Simulation summary

Fe substituting for Ir in Ca4Ir (Pm-3m) (1 in 8) was studied in PBEsol+DMFT, where its largest long-lived d-shell local moment in the paramagnetic state equals 2.228 μB and its largest instantaneous d-shell magnetic moment equals 2.369 μB.

Zn substituting for Mn in MnAl (Pm-3m) (1 in 16) was studied in PBEsol+DMFT, where its largest long-lived d-shell local moment in the paramagnetic state equals 2.697 μB and its largest instantaneous d-shell magnetic moment equals 3.038 μB.

Within PBEsol+DMFT, a (10-11)-oriented MgNi4P2 surface (R-3m) (9.7 Å thick film) is found to have a largest long-lived d-shell local moment in the paramagnetic state of 0.110 μB, a largest instantaneous d-shell magnetic moment of 0.994 μB and a quasiparticle mass enhancement of 1.361.

Within PBEsol+DMFT, epsilon-FeSi (P213) is found to have a largest long-lived d-shell local moment in the paramagnetic state of 0.279 μB and a largest instantaneous d-shell magnetic moment of 1.602 μB.

The (11-20) surface of CrNbCN (R3m) (6.1 Å film) was studied in PBEsol+DMFT, where its largest long-lived d-shell local moment in the paramagnetic state equals 0.807 μB, its largest instantaneous d-shell magnetic moment equals 2.081 μB and its quasiparticle mass enhancement equals 1.549.

Ti3PtO (I4/mcm) was studied in PBEsol+DMFT, where its largest long-lived d-shell local moment in the paramagnetic state equals 0.267 μB and its largest instantaneous d-shell magnetic moment equals 1.609 μB.

Within PBEsol+DMFT, the (110) surface of FeSi2 (Fm-3m) (5.7 Å film) is found to have a largest long-lived d-shell local moment in the paramagnetic state of 0.255 μB, a largest instantaneous d-shell magnetic moment of 1.683 μB and a quasiparticle mass enhancement of 1.302.

Within PBEsol+DMFT, Fe2PtNi (R-3m) is found to have a largest long-lived d-shell local moment in the paramagnetic state of 2.342 μB and a largest instantaneous d-shell magnetic moment of 2.650 μB.

B2 TaRu was studied in PBEsol+DMFT, where its largest long-lived d-shell local moment in the paramagnetic state equals 0.243 μB, its largest instantaneous d-shell magnetic moment equals 1.516 μB and its quasiparticle mass enhancement equals 1.170.

Within PBEsol+DMFT, a (110)-oriented TiAu2Cu surface (P4/mmm) (8.4 Å thick film) is found to have a largest long-lived d-shell local moment in the paramagnetic state of 0.784 μB, a largest instantaneous d-shell magnetic moment of 1.777 μB and a quasiparticle mass enhancement of 1.633.

Within PBEsol+DMFT, TiVO4 (Pca21) is found to have a largest long-lived d-shell local moment in the paramagnetic state of 0.942 μB and a largest instantaneous d-shell magnetic moment of 1.544 μB.

Within PBEsol+DMFT, YTi2Co3 (P4/mmm) is found to have a largest long-lived d-shell local moment in the paramagnetic state of 0.252 μB and a largest instantaneous d-shell magnetic moment of 1.613 μB.

Sc2FeRuCo4C2 (I4/mmm) was studied in PBEsol+DMFT, where its largest long-lived d-shell local moment in the paramagnetic state equals 0.772 μB, its largest instantaneous d-shell magnetic moment equals 1.855 μB and its quasiparticle mass enhancement equals 1.929.

Within PBEsol+DMFT, CoPtSe4 (P2/m) is found to have a largest long-lived d-shell local moment in the paramagnetic state of 0.067 μB, a largest instantaneous d-shell magnetic moment of 1.340 μB and a quasiparticle mass enhancement of 1.117.

Within PBEsol+DMFT, a (10-10)-oriented TiCrAs surface (P-62m) (11.4 Å thick film) is found to have a largest long-lived d-shell local moment in the paramagnetic state of 2.923 μB and a largest instantaneous d-shell magnetic moment of 3.343 μB.

Within PBEsol+DMFT, a neutral Cr vacancy in Cr4GeSe8 (F-43m) (26-atom cell) is found to have a largest long-lived d-shell local moment in the paramagnetic state of 3.063 μB and a largest instantaneous d-shell magnetic moment of 3.318 μB.

Within PBEsol+DMFT, a (001)-oriented TiMoSi surface (Pnma) (8.0 Å thick film) is found to have a largest long-lived d-shell local moment in the paramagnetic state of 0.117 μB, a largest instantaneous d-shell magnetic moment of 1.774 μB and a quasiparticle mass enhancement of 1.137.

Within PBEsol+DMFT, Zr5MoRh4 (P4/mmm) is found to have a largest long-lived d-shell local moment in the paramagnetic state of 0.138 μB, a largest instantaneous d-shell magnetic moment of 1.739 μB and a quasiparticle mass enhancement of 1.071.

Within PBEsol+DMFT, Cr(Au) in L12 Au3Cu (Cr doping level: 8.33%) is found to have a largest long-lived d-shell local moment in the paramagnetic state of 4.310 μB and a largest instantaneous d-shell magnetic moment of 4.395 μB.

NbRuCo4 (F-43m) was studied in PBEsol+DMFT, where its largest long-lived d-shell local moment in the paramagnetic state equals 0.564 μB and its largest instantaneous d-shell magnetic moment equals 1.747 μB.

The (010) surface of CoRhAs2 (P21/m) (5.3 Å film) was studied in PBEsol+DMFT, where its largest long-lived d-shell local moment in the paramagnetic state equals 0.259 μB, its largest instantaneous d-shell magnetic moment equals 1.417 μB and its quasiparticle mass enhancement equals 1.308.

Ge substituting for Ni in NiTa2O6 (P42/mnm) (1 in 4) was studied in PBEsol+DMFT, where its largest long-lived d-shell local moment in the paramagnetic state equals 1.871 μB and its largest instantaneous d-shell magnetic moment equals 1.911 μB.

Within PBEsol+DMFT, W3Ni2N (P4132) is found to have a largest long-lived d-shell local moment in the paramagnetic state of 0.073 μB and a largest instantaneous d-shell magnetic moment of 1.061 μB.

lacunar spinel V4GeSe8 (F-43m) was studied in PBEsol+DMFT, where its largest long-lived d-shell local moment in the paramagnetic state equals 0.907 μB, its largest instantaneous d-shell magnetic moment equals 2.022 μB and its quasiparticle mass enhancement equals 2.174.